{"formula": "Ta5C3", "sg": "P63/mcm", "xc": "DFT-PBEsol", "average DOS within approximately ±0.4 eV of the Fermi level [states/eV per atom]": 0.512}
{"formula": "Ca4ZnO5", "sg": "I4/mmm", "case": "-1.5% uniaxial strain along [001]", "xc": "PET-MAD-S 1.6+D3(BJ) (machine-learned potential)", "E(ε) − E(0) [meV/atom]": 2.032, "longitudinal stress in uniaxial tension (+) or compression (−) [GPa]": -3.474}
{"formula": "WTe2", "case": "freestanding sheet, ε_biax = +2% in plane", "xc": "DFT-r2SCAN", "ionisation energy [eV]": 5.0}
{"formula": "triclinic ZnCd2Mg3Se6", "sg": "P1", "case": "Cm ordering, 50% unlike pairs", "xc": "SevenNet-0+D3(BJ) (machine-learned potential)", "relative energy vs. the Cm ordering with 40% heteroatomic pairs [meV/atom]": -3.013}
{"formula": "monoclinic ordered Zr0.5Hf0.5O2", "sg": "P2_1", "case": "lattice parameters set to ZrTiO4 values", "xc": "DFT-r2SCAN", "remark": "doubtful", "hole effective mass (harmonic mean over directions) [m_0]": 1.649}
{"formula": "orthorhombic ordered Zr0.5Ti0.5Si", "sg": "Pmn2_1", "case": "biaxial ε_∥ = -3%, (001) plane", "xc": "DFT-PBE", "volume [Å^3/atom]": 16}
{"formula": "hexagonal In2CdSiO6", "sg": "P-6m2", "xc": "DFT-r2SCAN", "E_f [eV/atom]": -1.7}
{"formula": "trigonal GeBiSb3Te7", "sg": "P3m1", "xc": "DFT-PBEsol", "remark": "doubtful: it includes the strain energy of another functional's geometry", "E_f [eV/atom]": -0.1}